tetragonal Al3Ti in No. 139, F atom occupying an Al lattice site, D0_22-ordered, aluminum site at Wyckoff 2b by PBEsol (remark: not checked against measurements) => relative formation energy of F (most stable site = 0) under extreme Al-rich conditions, at which a native defect forms at no energy cost 1.97 eV, relative formation energy of F (most stable site = 0) under extreme Ti-rich conditions, at which a native defect forms at no energy cost 0.27 eV, relative formation energy of F (most stable site = 0) at chemical potentials midway between the two limits 0.73 eV
a-InGaZnO4 (cooling rate 3 K/ps), O atom (neighbours Zn at 1.97 Å (which has 4 O), In at 2.23 Å (6 O), In at 2.26 Å (6 O), In at 2.27 Å (6 O)), undefected host, quenched structure no. 4, broadening width 1 eV, energies corrected to reproduce the experimental peak in ZnO by LAK with a full core hole on r2SCAN geometries (remark: not checked against measurements; a learned potential made the glass) => O K-edge XANES peak height (absolute cross section, peak 1 of 3) 1.21 Mb, oxygen K-edge photoabsorption cross section at peak 2 of 3 0.70 Mb, maximum cross-section of the 3rd of 3 peaks in the O K-edge absorption spectrum 0.64 Mb
reaction Ni(iPr-amd)2* → Ni(CH3CH(CH3)NC(CH3)NC(CH3)CH3)(iPr-amd)* + H* on Al/Ni-terminated NiAl(110) precovered with 2.4 CH3 per nm², 1.64 nm² cell, iPr-amd: N,N'-diisopropylacetamidinate by rev-vdW-DF2 (remark: this method missed its lab check on clean surfaces' barriers; the surface itself rearranges; the clean surface was searched harder than the layer) => transition-state energy relative to that on the clean surface, both referenced to the gas phase -0.21 eV
H2O* + Cl* → HCl* + OH* step on the (321) surface of Mo by optB88-vdW//rev-vdW-DF2 (remark: the same calculation in rev-vdW-DF2 missed its lab check) => reaction barrier referenced to the separately adsorbed reactants 1.05 eV